Formula; Space group; Theory; Result
Pd3TeS2Se3; #156; r²SCAN+D3(BJ); lowest ω_opt(Γ) (< 0 if imaginary) 33.40 cm-1
GeCu2O4; C2/c; r²SCAN+D3(BJ); net spin moment 0.00 Bohr magnetons per atom